DFT results

Q: What does DFT (PBE) give for a sheet of Sc6Se3Te4S2 (remark: doubtful)?
A: The electron affinity is 4.8 eV.

Q: What does DFT (PBEsol) give for the (010) surface of PdAuSn8 (C222) (17.4 Å film)?
A: The surface energy per unit area is 0.5 J m-2.